Calculated properties

Formula	Symmetry	Theory	Result
CaF5Mn	No. 15	r2SCAN+U	distance to the next valence band of its spin 1.52 eV
Ca3RhSr	No. 2	DFT-r2SCAN	volume 36 Å³ per atom
C2SbSiTi4	No. 187	DFT-r2SCAN	bulk modulus 159 GPa
HNU	No. 166	DFT-r2SCAN	mean interband ε2 from 800 to 2500 nm 16